Calculated properties

trigonal Hg5 Se3 Te3 Zn1 [#156] was studied in HSE, where its computed band gap E_g equals 0.00 eV.